compound & space group & theory & result \\
\hline
Cu$_{3}$Ti$_{3}$NbO$_{12}$ & R$\bar{3}$, rhombohedral & r2SCAN & 3d orbital population per Cu atom (occupied states) 9.1; normalized first moment of the occupied Cu 3d projected density of states about E$_{F}$ -2.69 eV; 3d orbital population per Ti atom (occupied states) 1.9; normalized first moment of the occupied Ti 3d projected density of states about E$_{F}$ -3.96 eV; 4d orbital population per Nb atom (occupied states) 2.5; normalized first moment of the occupied Nb 4d projected density of states about E$_{F}$ -4.89 eV \\
L21 Ni$_{2}$CuSb & - & r2SCAN & 3d orbital population per Ni atom (occupied states) 9.0; normalized first moment of the occupied Ni 3d projected density of states about E$_{F}$ -1.99 eV; 3d orbital population per Cu atom (occupied states) 9.8; normalized first moment of the occupied Cu 3d projected density of states about E$_{F}$ -3.14 eV; 5s orbital population per Sb atom (occupied states) 1.6; normalized first moment of the occupied Sb 5s projected density of states about E$_{F}$ -11.13 eV \\
C$_{5}$H$_{18}$B$_{9}$N & P$\bar{1}$, triclinic & r2SCAN+rVV10 & 2p orbital population per C atom (occupied states) 2.9; C 2p-band center vs. VBM (occupied states) -5.33 eV; 1s orbital population per H atom (occupied states) 0.8; H 1s-band center vs. VBM (occupied states) -4.50 eV; 2p orbital population per B atom (occupied states) 2.3; B 2p-band center vs. VBM (occupied states) -3.68 eV \\
V$_{5}$Cr$_{5}$Ge$_{6}$ & Cm, monoclinic & r2SCAN & 3d orbital population per V atom (occupied states) 4.0; normalized first moment of the occupied V 3d projected density of states about E$_{F}$ -1.84 eV; 3d orbital population per Cr atom (occupied states) 5.1; normalized first moment of the occupied Cr 3d projected density of states about E$_{F}$ -2.32 eV; 4s orbital population per Ge atom (occupied states) 1.3; normalized first moment of the occupied Ge 4s projected density of states about E$_{F}$ -9.68 eV \\
Cs$_{5}$S$_{2}$F & C2/c, monoclinic & r2SCAN+rVV10 & 5p orbital population per Cs atom (occupied states) 5.9; Cs 5p-band center vs. VBM (occupied states) -8.38 eV; 3p orbital population per S atom (occupied states) 5.4; S 3p-band center vs. VBM (occupied states) -0.31 eV; 2p orbital population per F atom (occupied states) 5.9; F 2p-band center vs. VBM (occupied states) -3.54 eV \\
C28H28N2O8 & P-1 & r2SCAN+rVV10 & 2p orbital population per C atom (occupied states) 2.7; C 2p-band center vs. VBM (occupied states) -4.66 eV; 1s orbital population per H atom (occupied states) 0.7; H 1s-band center vs. VBM (occupied states) -5.17 eV; 2p orbital population per O atom (occupied states) 4.6; O 2p-band center vs. VBM (occupied states) -3.29 eV \\
Pt$_{3}$Sb$_{2}$S$_{2}$ & I2$_{1}$3, cubic & r2SCAN & 5d orbital population per Pt atom (occupied states) 8.8; normalized first moment of the occupied Pt 5d projected density of states about E$_{F}$ -3.77 eV; 5s orbital population per Sb atom (occupied states) 1.8; normalized first moment of the occupied Sb 5s projected density of states about E$_{F}$ -9.59 eV; 5p orbital population per Sb atom (occupied states) 3.0; normalized first moment of the occupied Sb 5p projected density of states about E$_{F}$ -4.06 eV \\
LiSrNpO$_{5}$ & C2/c, monoclinic & r2SCAN & 6d orbital population per Np atom (occupied states) 1.7; Np 6d-band center vs. VBM (occupied states) -3.42 eV; 5f orbital population per Np atom (occupied states) 3.5; Np 5f-band center vs. VBM (occupied states) -2.14 eV; 2p orbital population per O atom (occupied states) 4.7; O 2p-band center vs. VBM (occupied states) -2.19 eV \\
La2Mg12In7 & P-3 & r2SCAN & 5d orbital population per La atom (occupied states) 2.3; normalized first moment of the occupied La 5d projected density of states about E$_{F}$ -1.83 eV; 4f orbital population per La atom (occupied states) 0.1; normalized first moment of the occupied La 4f projected density of states about E$_{F}$ -0.97 eV; 5s orbital population per In atom (occupied states) 1.5; normalized first moment of the occupied In 5s projected density of states about E$_{F}$ -5.77 eV \\
LaCuAu$_{2}$ & C2/c, monoclinic & r2SCAN & 5d orbital population per Au atom (occupied states) 9.6; normalized first moment of the occupied Au 5d projected density of states about E$_{F}$ -4.74 eV \\
Y$_{5}$Sn$_{2}$Bi$_{2}$ & Cmce, orthorhombic & r2SCAN+rVV10 & 6s orbital population per Bi atom (occupied states) 1.6; normalized first moment of the occupied Bi 6s projected density of states about E$_{F}$ -11.31 eV; 6p orbital population per Bi atom (occupied states) 3.8; normalized first moment of the occupied Bi 6p projected density of states about E$_{F}$ -2.81 eV \\
Ba2Ir2Ga & C2/c & r2SCAN & 4p orbital population per Ga atom (occupied states) 2.4; normalized first moment of the occupied Ga 4p projected density of states about E$_{F}$ -2.72 eV \\
RbSbOSe & Cc, monoclinic & r2SCAN+rVV10 & 4p orbital population per Rb atom (occupied states) 6.0; Rb 4p-band center vs. VBM (occupied states) -10.36 eV; 5s orbital population per Sb atom (occupied states) 1.6; Sb 5s-band center vs. VBM (occupied states) -7.43 eV; 5p orbital population per Sb atom (occupied states) 1.9; Sb 5p-band center vs. VBM (occupied states) -3.45 eV \\
Sc$_{4}$RuGa & P4/mmm, tetragonal & r2SCAN & 3d orbital population per Sc atom (occupied states) 1.8; normalized first moment of the occupied Sc 3d projected density of states about E$_{F}$ -1.36 eV; 4d orbital population per Ru atom (occupied states) 7.5; normalized first moment of the occupied Ru 4d projected density of states about E$_{F}$ -2.03 eV; 4s orbital population per Ga atom (occupied states) 1.3; normalized first moment of the occupied Ga 4s projected density of states about E$_{F}$ -6.40 eV \\
Li$_{3}$NiIn$_{2}$O$_{6}$ & C2/m, monoclinic & r2SCAN+U & 3d orbital population per Ni atom (occupied states) 8.1; Ni 3d-band center vs. VBM (occupied states) -3.47 eV; 5s orbital population per In atom (occupied states) 0.5; In 5s-band center vs. VBM (occupied states) -5.32 eV; 5p orbital population per In atom (occupied states) 0.7; In 5p-band center vs. VBM (occupied states) -3.85 eV \\
Sc$_{2}$PO & R$\bar{3}$m, rhombohedral & r2SCAN & 3d orbital population per Sc atom (occupied states) 1.8; normalized first moment of the occupied Sc 3d projected density of states about E$_{F}$ -3.56 eV; 3p orbital population per P atom (occupied states) 4.0; normalized first moment of the occupied P 3p projected density of states about E$_{F}$ -3.61 eV; 2p orbital population per O atom (occupied states) 5.0; normalized first moment of the occupied O 2p projected density of states about E$_{F}$ -6.21 eV \\
Pd8Cu2Sn & C2/m & r2SCAN & 4d orbital population per Pd atom (occupied states) 9.4; normalized first moment of the occupied Pd 4d projected density of states about E$_{F}$ -2.58 eV; 3d orbital population per Cu atom (occupied states) 9.8; normalized first moment of the occupied Cu 3d projected density of states about E$_{F}$ -2.02 eV; 5s orbital population per Sn atom (occupied states) 1.3; normalized first moment of the occupied Sn 5s projected density of states about E$_{F}$ -8.25 eV \\
Au3SiBi & Imma & r2SCAN & 5d orbital population per Au atom (occupied states) 9.6; normalized first moment of the occupied Au 5d projected density of states about E$_{F}$ -4.85 eV; 3p orbital population per Si atom (occupied states) 3.0; normalized first moment of the occupied Si 3p projected density of states about E$_{F}$ -3.98 eV; 6s orbital population per Bi atom (occupied states) 2.0; normalized first moment of the occupied Bi 6s projected density of states about E$_{F}$ -10.96 eV \\
La$_{6}$Rh$_{2}$N & P2$_{1}$/c, monoclinic & r2SCAN & 5d orbital population per La atom (occupied states) 2.0; normalized first moment of the occupied La 5d projected density of states about E$_{F}$ -1.71 eV; 4f orbital population per La atom (occupied states) 0.2; normalized first moment of the occupied La 4f projected density of states about E$_{F}$ -1.87 eV; 4d orbital population per Rh atom (occupied states) 8.3; normalized first moment of the occupied Rh 4d projected density of states about E$_{F}$ -2.57 eV \\
V2Pd8Zn & C2/m & r2SCAN & 3d orbital population per V atom (occupied states) 3.7; normalized first moment of the occupied V 3d projected density of states about E$_{F}$ -2.04 eV; 4d orbital population per Pd atom (occupied states) 9.3; normalized first moment of the occupied Pd 4d projected density of states about E$_{F}$ -3.06 eV; 3d orbital population per Zn atom (occupied states) 10; normalized first moment of the occupied Zn 3d projected density of states about E$_{F}$ -7.13 eV \\
SrBi & P4/mmm, tetragonal & r2SCAN+rVV10 & 6s orbital population per Bi atom (occupied states) 1.9; normalized first moment of the occupied Bi 6s projected density of states about E$_{F}$ -10.36 eV; 6p orbital population per Bi atom (occupied states) 4.3; normalized first moment of the occupied Bi 6p projected density of states about E$_{F}$ -1.80 eV \\
Ti$_{3}$Cu$_{4}$Sn$_{4}$ & Immm, orthorhombic & r2SCAN & 3d orbital population per Ti atom (occupied states) 2.9; normalized first moment of the occupied Ti 3d projected density of states about E$_{F}$ -1.56 eV; 3d orbital population per Cu atom (occupied states) 9.7; normalized first moment of the occupied Cu 3d projected density of states about E$_{F}$ -3.81 eV; 5s orbital population per Sn atom (occupied states) 1.4; normalized first moment of the occupied Sn 5s projected density of states about E$_{F}$ -8.42 eV \\
LaYMgZn & F-43m & r2SCAN & 5d orbital population per La atom (occupied states) 3.0; normalized first moment of the occupied La 5d projected density of states about E$_{F}$ -1.36 eV; 4f orbital population per La atom (occupied states) 0.1; normalized first moment of the occupied La 4f projected density of states about E$_{F}$ -0.70 eV; 4d orbital population per Y atom (occupied states) 2.2; normalized first moment of the occupied Y 4d projected density of states about E$_{F}$ -1.24 eV \\
K$_{2}$CeScTe$_{4}$ & P2/m, monoclinic & r2SCAN+rVV10 & 3p orbital population per K atom (occupied states) 6.0; K 3p-band center vs. VBM (occupied states) -14.50 eV; 5d orbital population per Ce atom (occupied states) 1.8; 4f orbital population per Ce atom (occupied states) 1.2; Ce 4f-band center vs. VBM (occupied states) -0.18 eV; 3d orbital population per Sc atom (occupied states) 1.6 \\
Pt3Se4 & R-3m & r2SCAN+rVV10 & 5d orbital population per Pt atom (occupied states) 8.6; normalized first moment of the occupied Pt 5d projected density of states about E$_{F}$ -3.70 eV; 4p orbital population per Se atom (occupied states) 4.2; normalized first moment of the occupied Se 4p projected density of states about E$_{F}$ -3.91 eV \\
Ba$_{2}$RhPt$_{3}$Ge$_{4}$ & P$\bar{4}$m2, tetragonal & r2SCAN & 4s orbital population per Ge atom (occupied states) 1.6; normalized first moment of the occupied Ge 4s projected density of states about E$_{F}$ -8.72 eV; 4p orbital population per Ge atom (occupied states) 2.9; normalized first moment of the occupied Ge 4p projected density of states about E$_{F}$ -3.40 eV \\
LiMgAuSn & F-43m & r2SCAN & 5d orbital population per Au atom (occupied states) 9.7; normalized first moment of the occupied Au 5d projected density of states about E$_{F}$ -6.05 eV; 5s orbital population per Sn atom (occupied states) 1.6; normalized first moment of the occupied Sn 5s projected density of states about E$_{F}$ -8.50 eV; 5p orbital population per Sn atom (occupied states) 3.9; normalized first moment of the occupied Sn 5p projected density of states about E$_{F}$ -3.82 eV \\
Sc$_{2}$CSe & R$\bar{3}$m, rhombohedral & r2SCAN & 3d orbital population per Sc atom (occupied states) 1.7; 2p orbital population per C atom (occupied states) 3.6; normalized first moment of the occupied C 2p projected density of states about E$_{F}$ -1.76 eV; 4p orbital population per Se atom (occupied states) 4.8; normalized first moment of the occupied Se 4p projected density of states about E$_{F}$ -3.60 eV \\
Sc$_{5}$Bi$_{4}$Te & I4/m, tetragonal & r2SCAN+rVV10 & 5s orbital population per Te atom (occupied states) 1.7; normalized first moment of the occupied Te 5s projected density of states about E$_{F}$ -12.65 eV; 5p orbital population per Te atom (occupied states) 4.7; normalized first moment of the occupied Te 5p projected density of states about E$_{F}$ -4.34 eV \\
C$_{8}$H$_{8}$N$_{2}$O$_{3}$ & P$\bar{1}$, triclinic & r2SCAN+rVV10 & 2p orbital population per N atom (occupied states) 3.6; N 2p-band center vs. VBM (occupied states) -6.28 eV \\
Pb$_{2}$V$_{3}$O$_{9}$ & P1, triclinic & r2SCAN+U & 2p orbital population per O atom (occupied states) 4.8; O 2p-band center vs. VBM (occupied states) -3.44 eV \\
Mg$_{8}$Ir & I4/mmm, tetragonal & r2SCAN & 5d orbital population per Ir atom (occupied states) 8.8; normalized first moment of the occupied Ir 5d projected density of states about E$_{F}$ -2.16 eV \\